Simulation summary

Calculations on NiAs-type MnTe (-2% (0001) biaxial strain) with DFT (PBE) (remark: doubtful) yield a DOS within ~0.2 eV of E_F of 0.179 states/eV per atom and a total energy per atom referenced to zero strain of 5.033 meV atom⁻¹.